Calculated properties

According to LAK on r2SCAN geometries, an O atom (bonded to 2 In and 1 Zn at 1.86 to 2.06 Å) in amorphous InGaZnO4 cooled from the melt at 270 K/ps (melt-quench model no. 4, without defects) (remark: such values missed their lab check; a learned potential made the glass) has a ¹⁷O C_Q of 4.90 MHz.